DFT results

| crystal | space group | theory | real part ε1 of the complex permittivity for 633 nm light | absorptive part ε2 of the complex permittivity for 633 nm light |
|---|---|---|---|---|
| Ti3Ni2Zn3 | P-62m | r2SCAN meta-GGA | -3.2 | 23 |
| RhIn4 | #123 | r2SCAN meta-GGA | -8.3 | 15 |
| Ca5Pt3 | #140 | r2SCAN meta-GGA | -7.9 | 14 |
| Pd3Tl2Se2 | #166 | r2SCAN meta-GGA | 1.8 | 9.7 |
| Ca5CuGa4 | #123 | r2SCAN meta-GGA | -9.9 | 9.4 |
| niobium dioxide | #2 | r2SCAN meta-GGA | 4.4 | 6.6 |
| ScZrPt2 | #38 | r2SCAN meta-GGA | 1.4 | 15 |
| Ca2Ir5Ga4 | #69 | r2SCAN meta-GGA | -6.5 | 13 |
| CaY2Te3 | #164 | r²SCAN+rVV10 | -0.64 | 2.5 |
| BaAu | #221 | r2SCAN meta-GGA | -1.9 | 6.4 |
| WFe2Ir | #119 | r2SCAN meta-GGA | 8.1 | 30 |
| mercury sulfide | #136 | r²SCAN+rVV10 | 7.7 | 2.8 |
| Sc3Au2In3 | #189 | r2SCAN meta-GGA | -2.5 | 18 |
| LaAg | Pnma | r2SCAN meta-GGA | -8.2 | 12 |
| SrCa2Pd7B2 | #166 | r2SCAN meta-GGA | -2.4 | 17 |
| CoPt4 | I4/mmm | r2SCAN meta-GGA | -20 | 25 |